{"formula": "Si vacancy near the interface of nitrided SiO2 on the polar faces of 4H-SiC", "case": "6.4 Å into the 4H-SiC from interface 2, the C face, (000-1), of 4H-SiC against nitrided SiO2, at a site bonded to 4 C", "xc": "r²SCAN", "remark": "one site in one model; a metastable level in HSE06; the defect moves or rebonds away from this site; the same calculation in HSE06 missed its lab check", "trap energy E_T − E_V for the +1/-1 transition, with E_V of 4H-SiC [eV]": 1.41}